Calculated properties

Compound  Case  Method  Remark  pre-modification mean Bader charge of surface Al that becomes bonded to 1 added Cl [e]  Post-modification mean Bader charge of surface Al bound to 1 added Cl [e]  Initial mean bond distance to back-bonded O neighbors, intact bonds, for surface Al that takes up 1 added Cl [Å]  Mean Al–O back-bond length after modification, intact back bonds of surface Al bonded to 1 added Cl [Å]
surface of amorphous Al₂O₃, initially clean, with HCl adsorbed at an areal density of 5.4 nm⁻²  1.11 nm² cell  r2SCAN+rVV10  a rebuilt layer, which a real surface needn't reach; one patch of a glass that a learned potential made  2.59  2.58  1.805  1.877